ThTa$_4$O$_{12}$ (thorium tantalum oxide) [I4/mmm, No. 139] was studied in HSE06, where its calculated band gap equals 3.46 eV.

Within r²SCAN, Ca$_3$Ag$_3$Au intermetallic [R-3, No. 148] is found to have a calculated band gap of 0.00 eV.